Compound; Method; Remark; Result
NbAu₂(11-20) (P6/mmm) contact to Ca₃Ti₂O₇(100) (Cmc2₁); r²SCAN+rVV10 with HSE06 band edges; this method failed a lab check: a barrier's change between two metals on one substrate; "electron injection barrier 0.78 eV; hole injection barrier 3.26 eV"
I-42d CuInSe2(103) on P63/mmc LiNbO2(0001); r²SCAN+rVV10 with HSE06 band edges; -; "valence-band edge of CuInSe₂ above that of LiNbO₂ -0.40 eV; conduction-band edge of CuInSe₂ above that of LiNbO₂ -2.02 eV"